Task: estimate the VASP (PBEsol with hybrid band edges) result for silicon grown at 1200 °C under a hydrogen partial pressure of 10^−3 bar with indium and arsenic concentrations of 10^17.5 and 10^20 cm⁻³ respectively.
Answer: log₁₀(p/cm⁻³) 0.8068, acceptor binding energy 0.0977 eV, log₁₀(solubility/cm⁻³) 18.58 and supersaturation (μ − μ<sub>sat</sub>) -0.163 eV

Task: estimate the VASP (PBEsol) result for silver-doped ZnTe with a dopant concentration of 10^20.7 cm⁻³, annealed at 500 °C after growth at 850 °C, an anion share of 1 and a hydrogen partial pressure of 10^−1 bar.
Answer: log₁₀(p/cm⁻³) 20.50, acceptor binding energy 0.0579 eV, base-10 logarithm of the compensating charge per cubic centimeter 18.61 and supersaturation (μ − μ<sub>sat</sub>) 0.0699 eV

Q: What does VASP (PBEsol) give for BP (dopant: Ge, doping density: 10^18.5/cm³, growth: 1100 °C at anion share 0.3)?
A: The log₁₀(p/cm⁻³) is 18.16, the base-10 logarithm of the compensating charge per cubic centimeter is 15.27 and the supersaturation (μ − μ<sub>sat</sub>) is 0.261 eV.

Q: What does our DFT code (r2SCAN) give for SnS (dopant: Na, doping density: 10^18.6/cm³, growth: 600 °C at anion share 0.9)?
A: The log₁₀(p/cm⁻³) is 20.20, the acceptor binding energy is 0.00141 eV and the supersaturation (μ − μ<sub>sat</sub>) is -0.503 eV.

Task: estimate the VASP (PBEsol with hybrid band edges) result for CuI (dopant: Li, doping density: 10^16.5/cm³, growth: 200 °C at anion share 0.7).
Answer: log₁₀(p/cm⁻³) 18.55, acceptor binding energy 0.150 eV, base-10 logarithm of the compensating charge per cubic centimeter 16.49 and supersaturation (μ − μ<sub>sat</sub>) -0.438 eV

Q: What does VASP (PBEsol) give for synthetic diamond (C) grown at 1700 °C and containing boron impurities at 10^19.97 per cm³?
A: The log₁₀(p/cm⁻³) is 19.34, the log₁₀(solubility/cm⁻³) is 20.32 and the supersaturation (μ − μ<sub>sat</sub>) is -0.344 eV.

Task: estimate the VASP (PBEsol with hybrid band edges) result for WSe2, doped with 10^17.1 cm⁻³ Ta, grown at 1100 °C with anion share 0.3.
Answer: log₁₀(p/cm⁻³) 16.66, acceptor binding energy 0.158 eV, log₁₀(solubility/cm⁻³) 20.84 and supersaturation (μ − μ<sub>sat</sub>) -1.65 eV

Q: What does VASP (PBEsol with hybrid band edges) give for BAs (dopant: Be, doping density: 10^19.2/cm³, growth: 900 °C at anion share 0.8)?
A: The log₁₀(p/cm⁻³) is 19.20, the acceptor binding energy is 0.0474 eV, the log₁₀(solubility/cm⁻³) is 19.22 and the supersaturation (μ − μ<sub>sat</sub>) is -0.0101 eV.